## VNICl3 (P-1)
r2SCAN+U+rVV10 results
mean Bader charge (V): 1.92 e
mean Bader charge (N): -0.92 e
mean Bader charge (I): 0.66 e
mean Bader charge (Cl): -0.56 e

## Y2PdN2 (I4/mmm)
DFT (r2SCAN) results
field gradient Vzz (Y): 8.48 ×10²¹ V/m²
field gradient's asymmetry (Y): 0.00
field gradient Vzz (N): 3.57 ×10²¹ V/m²
field gradient's asymmetry (N): 0.00
quadrupole coupling size (N): 1.77 MHz
highest NQR line (N): 1.32 MHz

## BaNdSn2S6 (Pmc21)
r2SCAN shifted to the HSE06 gap results
refractive index at 589 nm (along a): 2.96
refractive index at 589 nm (along b): 2.97
refractive index at 589 nm (along c): 2.98

## CsLiFeS2 (Cmme)
DFT (r2SCAN) results
electron density of states mass: 7.0 m_e
effective density of conduction states at 300 K: 4.7e+20 per cm³
distance to the next conduction band of its spin: 0.20 eV
hole mass: 9.4 m_e
hole density of states mass: 13 m_e
effective density of valence states at 300 K: 1.1e+21 per cm³

## YSc2Rh9 (R-3m)
DFT (r2SCAN) results
unscreened plasma energy of free electrons: 4.00 eV
least unscreened plasma energy over polarisations: 3.49 eV
lowest plasmon: 9.93 eV
plasmonic quality −ε1/ε2 at 633 nm: 0.40
sunlight absorbed by an opaque piece: 31 %
daylight through a 10 nm film: 16 %

## Zr2Ni2Cu (P4/mbm)
DFT (r2SCAN) results
field gradient Vzz (Zr): -3.38 ×10²¹ V/m²
field gradient's asymmetry (Zr): 0.53
quadrupole coupling size (Zr): 14.4 MHz
highest NQR line (Zr): 4.11 MHz
field gradient Vzz (Ni): 6.53 ×10²¹ V/m²
field gradient's asymmetry (Ni): 0.30

## MnAl4 (Cm)
DFT (r2SCAN) results
nearest neighbours (Mn–Al): 2.43 Å
nearest neighbours (Al–Al): 2.56 Å

## Ag2TeSe4 (Pbam)
r2SCAN+rVV10 results
states at the Fermi level per eV per atom of its element (Ag 4d): 0.20
states at the Fermi level per eV per atom of its element (Te 5s): 0.053
states at the Fermi level per eV per atom of its element (Te 5p): 0.60
states at the Fermi level per eV per atom of its element (Se 4p): 0.57

## Ba5SrAs4 (Immm)
r2SCAN+rVV10 results
shear modulus: 10.7 GPa
Young's modulus: 28.5 GPa
Poisson ratio: 0.34
density: 4.36 g/cm³
hydrostatic bulk modulus: 28.8 GPa
universal anisotropy index: 1.3

## Mg2TlIn (R-3m)
DFT (r2SCAN) results
colour CIELAB (L*): 86
colour CIELAB (a*): 1
colour CIELAB (b*): -9
colour CIELAB (C*): 9

## La3Ir4Ga2 (C2/m)
DFT (r2SCAN) results
volume: 21.5 Å³/atom

## CoFeSb4O12 (Cmmm)
r2SCAN+U results
shear modulus: 98.5 GPa
Young's modulus: 253 GPa
Poisson ratio: 0.29
density: 6.43 g/cm³
hydrostatic bulk modulus: 195 GPa
universal anisotropy index: 1.2